First-principles data

crystal; case; functional; remark; ¹⁷O C_Q [MHz]; EFG tensor asymmetry
low-density amorphous structure of InGaZnO₄ at 5.53 grams per cubic centimetre; O atom (bonded to 2 In and 1 Ga at 1.84 to 2.11 Å), non-defective cell, melt-quench realization 8; r²SCAN; "such values missed their lab check; a learned potential made the glass"; 5.39; 0.08